Simulation summary

clean W(110) surface, reaction Ru(cymene)(chd) → RuC16H20* + H* + H* (in which further bonds part too; Ru(cymene)(chd) = (1,3-cyclohexadiene)(p-cymene)ruthenium), 1.13 nm² supercell, gas pressure 10 Pa; transition-state theory on rev-vdW-DF2//r2SCAN+rVV10 (remark: this method missed its lab check on sticking probabilities; from a constrained structure, not a true saddle; with estimated vibrations); log10 of the reaction probability per collision (250 °C) 0.0
bilayer HfSe2 in the antiparallel AbC CbA configuration, under 4 GPa of vertical compressive stress, atomic planes lettered upward, capitals mark anions; optB86b-vdW (remark: not checked against measurements; sensitive to the choice of valence shells); energy (enthalpy) relative to AbC AcB stacking 210.94 meV per unit cell; interlayer spacing between the facing atomic planes 3.224 Å
the reaction AlH3* + ScCl3* → AlH3Cl* + ScCl2* on Al/Sc-terminated Al3Sc(111); harmonic transition-state theory on RPBE//rev-vdW-DF2 (remark: the saddle is only one stage's, and another may be higher; DFT didn't follow the whole path); log10 of the forward rate constant in s⁻¹ (200 °C, per site at unit coverages) 3.5; log10 of the forward rate constant in s⁻¹ (300 °C, per site at unit coverages) 5.3; log10 of the forward rate constant in s⁻¹ (400 °C, per site at unit coverages) 6.6
As-doped 2H-MoSe2 (P63/mmc) with 1% of Se sites substituted (3.2×10²⁰ cm⁻³), bulk layered compound, periodic impurities in the neutral charge state, lattice vectors from r2SCAN+rVV10 before doping, SOC off; TASK on r2SCAN+rVV10 geometries (remark: the same calculation in HSE06 missed its lab check); optical effective mass (undoped host with as many holes in rigid bands) 0.909 m_e; unscreened plasma energy (undoped host with as many holes in rigid bands) 0.700 eV
O vacancy in the interfacial region between Al2O3 and the As-terminated In0.5Ga0.5As(001) substrate, 1.0 Å into the amorphous Al2O3 from interface 1, the upper As-terminated (001) face of In0.5Ga0.5As against Al2O3, at a site bonded to 3 Al; r2SCAN (remark: one site in one model; shallow levels aren't counted; includes a wider rearrangement of the stack); stable charge across the gap of In0.5Ga0.5As 0.00 e
MoP (P-6m2, no. 187), free-standing 1.12 nm thick (10-10) film, 8-atomic-layer slab with inequivalent surfaces, ordered Cl overlayer adsorbed on the P-terminated top at a coverage of 9.7 atoms nm⁻², current in the [0001] direction at 300 K; PBEsol + non-self-consistent spin-orbit coupling on rescaled r2SCAN geometries (remark: not checked against measurements; the adsorbed atoms are so close that they probably repel and overlap); ballistic conductance per width 7.26 G₀/nm; ballistic conductance per cross-sectional area 0.505 ×10¹⁵ S/m²; ratio to the bulk's ballistic conductance per area 0.667; ratio to the bulk's conductivity (at the same constant relaxation time) 0.386; ratio to the clean film's ballistic conductance (along the same crystal direction) 0.847
amorphous In-Ga-O with In:Ga = 1:1, O atom (bonded to 2 In and 1 Ga; 2.60 Å from the defect) at an O vacancy holding one H (charge +1; as H on metal; the missing O was bonded to 2 In and 2 Ga; nearest metals In at 2.2 Å, Ga at 2.4 Å, Ga at 2.4 Å, In at 2.8 Å and Ga at 3.4 Å); r2SCAN (remark: not checked against measurements; a learned potential made the glass; without the cell's charged background, about 0.2 eV higher per unit of positive charge; with the core hole its sign may differ); initial-state O 1s binding-energy shift (relative to its element's mean in the defect-free film) -0.29 eV; initial-state O 1s binding-energy shift (relative to the same atom without the defect) -0.14 eV
AlAs (F-43m), 30° Shockley partial, Burgers vector 1/6⟨112⟩, line along ⟨110⟩, glide plane (111), core structure: glide set, with its core atoms paired along the line, dipole array with cores 19 Å apart; r2SCAN (remark: not checked against measurements); shortest Al-As bond (at the As core) 2.41 Å; longest Al-As bond (at the As core) 2.55 Å; As-As bond length (at the As core) 2.53 Å
a-InGaZnO4 at a low density of 5.53 g/cm³, In atom (bonded to 5 O; 2.80 Å from the defect) at interstitial H (charge -1; as a hydroxyl; nearest metals Zn at 2.6 Å, In at 2.8 Å, Ga at 2.9 Å, Ga at 2.9 Å and In at 3.1 Å); r2SCAN (remark: not checked against measurements; a learned potential made the glass; it may ionize in a larger cell; metals trap two of the electrons, and in HSE06 such forms are almost never as stable as charge +1; without the cell's charged background, about 0.2 eV higher per unit of positive charge; with the core hole its sign may differ); initial-state In 1s binding-energy shift (relative to its element's mean in the defect-free film) 0.00 eV; initial-state In 1s binding-energy shift (relative to the same atom without the defect) -0.05 eV
electron-attachment-induced cleavage of vapor-phase IrH(CO)3 into neutral Ir(CO)3 and the atomic hydrogen anion; r2SCAN-D4//ωB97X-D3(BJ) (remark: not checked against measurements); thermochemical threshold energy at 0 K 2.57 eV
gas-phase dissociative electron attachment e⁻ + MgCp(NHMe) → MgCp⁻ + NHMe; B2GP-PLYP-D3(BJ)//ωB97X-D3(BJ) (remark: not checked against measurements); thermochemical threshold energy at 0 K 2.20 eV
reaction MoH* → Mo* + H* on Mo/N-terminated β-Mo2N(001); optB88-vdW//rev-vdW-DF2 (remark: this method puts whole depositions too far uphill); reaction energy (each species adsorbed separately) 0.23 eV
CH2C(a) → CH2(a) + C(a), Al3Ti(110), Al termination; harmonic transition-state theory on optB88-vdW//rev-vdW-DF2 (remark: the same calculation in rev-vdW-DF2 missed its lab check on barriers; the saddle has no imaginary mode on a rigid slab); log10 of the forward rate constant in s⁻¹ (200 °C) -1.6; log10 of the forward rate constant in s⁻¹ (300 °C) 1.0; log10 of the forward rate constant in s⁻¹ (400 °C) 2.9; log10 of the backward rate constant in s⁻¹ (300 °C, per site at unit coverages) 5.4
wurtzite AlN co-doped with Ca (16.7% of cation sites) and Ti (16.7% of cation sites), (0001) thin film under +3% biaxial strain, one quasirandom Al32Ca8Ti8N48 supercell; LDA (remark: the same calculation in r2SCAN+rVV10 missed its lab check); optical permittivity perpendicular to c 5.71; optical permittivity along c 6.01
substitutional fluorine impurity (F_O) in an amorphous oxide of Ga and Zn in the atomic ratio 1:1, first shell of the O site before the defect is introduced: Ga at 1.89 Å, Zn at 1.94, 1.97 and 2.05 Å; r2SCAN (remark: a learned potential made the glass; not checked against measurements; one site in one model; includes a lasting rearrangement of the glass); reaction energy of filling the O vacancy (negative if favourable) (from ½F2, charge 0 when empty and +1 when filled, Fermi level at the conduction band minimum) -4.05 eV; reaction energy of filling the O vacancy (negative if favourable) (from ½F2, charge +2 when empty and +1 when filled, Fermi level at the conduction band minimum) -5.31 eV
isolated neutral Ga–I diatomic system, lowest state identified, atoms colliding head-on, vs. initial relative kinetic energy; scalar-relativistic LDA (remark: not checked against measurements); distance of closest approach (at 1000 eV) 0.651 Å; distance of closest approach (at 3000 eV) 0.4634 Å
the reaction 13/3 TiSi2(s) + Ti(CH3CH(CH3)O)4(g) → 2 SiO2(s) + 20/3 SiC(s) + 16/3 TiC(s) + 14 H2(g); RPBE//rev-vdW-DF2 (remark: this method missed its lab check, putting depositions too far uphill); electronic reaction energy -1.70 eV; reaction free energy with each gas at 1 bar (200 °C) -11.02 eV; reaction free energy with each gas at 1 bar (300 °C) -12.32 eV; reaction free energy with each gas at 1 bar (400 °C) -13.64 eV
SiH3SiH2(a) → SiH3(a) + SiH2(a) at the Si-terminated WSi2(112) surface, tetragonal polymorph; rev-vdW-DF2 (remark: this method missed its lab check; no saddle, as the path falls straight to the products); energy of the proposed path's top above the adsorbed reactant 0.40 eV
GeSi3 (P-4m2, no. 115), Al in an interstitial position, chemically ordered alloy; HSE06 + a hydrogenic model with r2SCAN's band mass (remark: a lower state may be missing; this method missed its lab check); transition level above valence band (+1/0) 0.90 eV; transition level below conduction band (+1/0) 0.03 eV
Cl-substituted O site in an a-Al2O3 stack with Mo(110) electrodes on both sides and 6.2 more O per square nanometre, 1.5 Å from the outermost atomic plane of the electrode at interface 1, coordinated by 1 Al and 3 Mo, 8.9×10¹³ cm⁻²; LAK (remark: one site in one model); number of Bader electrons that the electrode gains from the defect 0.46; Bader charge of the Cl atom -0.75 e
interstitial Rh solute atom in hydrogen-containing amorphous silicon nitride (SiN:H, 20% H), total cell charge 0, mean over cells of the lowest-energy site; r2SCAN (remark: the glass is a bond-switching model; the guest binds to a flaw of the glass in some cells); Bader charge of Rh -0.33 e; net spin moment 1 μB
AuAl2 (Fm-3m, no. 225), Al on Au's site paired with one Au vacancy; PBEsol (remark: the same calculation in r2SCAN missed its lab check on diffusion in compounds); effective formation energy (stoichiometric crystal at 300 °C) 3.21 eV
In_5 cluster on the clean MgO(100) surface, lowest-lying isomer found, unreacted with the support; rev-vdW-DF2 (remark: the same calculation in r2SCAN+rVV10 missed its lab check); binding energy per atom against isolated adatoms (positive if bound) 1.01 eV; energy to detach one atom as an isolated adatom 0.80 eV; binding energy per atom against free atoms (positive if bound) 1.72 eV; energy to split into adsorbed clusters of 3 and 2 atoms 1.60 eV
gaseous BeF2, name: beryllium difluoride; ωB97X-D3(BJ); Hirshfeld charge on the Be atom 0.58 e; Hirshfeld charge on each F atom -0.29 e
cyclo[CH(SiCl3)CHCHCHCH]* → cyclo[CH(SiCl2)CHCHCHCH]* + Cl* on Ni-terminated δ-Ni2Si(100) (axes b < a < c); rev-vdW-DF2 (remark: the barrier may be too low, as DFT didn't follow the whole path); Si-Cl distance in the transition state (breaking bond) 2.67 Å; magnitude of the transition state's imaginary frequency (rigid slab) 100 cm-1; net Bader charge on the adsorbate in the transition state -0.74 e; zero-point correction to the forward barrier -0.06 eV
bare TiN(100), 1,3-diisopropylimidazol-2-ylidene adsorbed, 1.16 nm² cell; r2SCAN+rVV10 (remark: crowded by its periodic images); shortest distance from the molecule's C to the surface's Ti 2.41 Å; net Bader charge of the adsorbed molecule -0.06 e
gas-phase reaction ZrCl3(OEt) → ZrCl3(OH) + C2H4; transition-state theory on ωB97M(2)//PBE0-D3(BJ) (remark: not checked against measurements); log10 of the high-pressure rate constant in s⁻¹ (200 °C) -14.2; log10 of the high-pressure rate constant in s⁻¹ (300 °C) -9.3; log10 of the high-pressure rate constant in s⁻¹ (400 °C) -5.8
NiSi (Pnma, no. 62), structure type MnP, b < a < c, shear plane (010), shear direction [001], all other σ_ij = 0; PBEsol (remark: not checked against measurements; not well converged with the k-mesh, so an early peak may not be real); engineering shear strain at the peak stress 12.2 %
reaction CoCp2* → Co(cyclo[CCHCHCHCH])(Cp)* + H* on Al/Co-terminated CoAl(110); rev-vdW-DF2; C-H distance in the transition state (breaking bond) 1.48 Å; magnitude of the transition state's imaginary frequency (rigid slab) 664 cm-1; net Bader charge on the adsorbate in the transition state -0.22 e; zero-point correction to the forward barrier -0.07 eV
gaseous NbF4, 10 Pa in N2 carrier gas at 100 Pa; unimolecular rate theory on r2SCAN-D4//PBE0-D3(BJ) (remark: the same calculation in ωB97M-V missed its lab check on main-group rates; a ground state's spin is unsure); log10 of an upper bound on the total one-step unimolecular decomposition rate in s⁻¹ (100 °C) -61.7; log10 of an upper bound on the total one-step unimolecular decomposition rate in s⁻¹ (200 °C) -45.1; log10 of an upper bound on the total one-step unimolecular decomposition rate in s⁻¹ (300 °C) -34.4; log10 of an upper bound on the total one-step unimolecular decomposition rate in s⁻¹ (400 °C) -26.9
polar Pca2₁ HfO2 containing Tm on 12.5% of cation sites together with compensating O-site vacancies on 3.12% of O sites, σ = 0, single SQS configuration, Hf28Tm4O62; HSE06 (remark: not checked against measurements); mean optical permittivity 4.30
baddeleyite-type HfO2, oxygen divacancy (V_{O}–V_{O}), charge -1, spin 1/2, on the O site with 4 Hf at a mean 2.20 Å and the O site with 4 Hf at a mean 2.20 Å, about Ci symmetry, nucleus: O with 3 Hf at 2.03 to 2.11 Å, 3.6 Å from the atom with the most spin, mean of 2 alike; HSE06; isotropic ¹⁷O hyperfine coupling a -5.31 MHz; axial ¹⁷O hyperfine coupling b (A∥ = a + 2b) -1.87 MHz; quadrupole coupling eQVzz/h of ¹⁷O 0.84 MHz; field-gradient asymmetry η 0.60; net spin on the atom (in its Voronoi cell) 0.033 electrons; net s spin on the atom (in its PAW sphere) 0.001 electrons